Simulation summary

According to GFN1-xTB (tight binding), monoclinic Ga₄SbAs₃ in No. 8 (+1.5% uniaxial strain along [001]) has an energy relative to the unstrained cell of 1.329 meV/atom and a uniaxial stress, positive in tension of 1.129 GPa.
According to r2SCAN, Co2Al3 in P-3m1 has an elastic constant C33 of 321.2 GPa, an elastic constant C44 of 85.93 GPa, a Poisson's ratio (Hill average) of 0.255, a longitudinal speed of sound in a polycrystal of 7.417 km/s, a transverse speed of sound in a polycrystal of 4.253 km/s and an elastic Debye temperature of 593.5 K.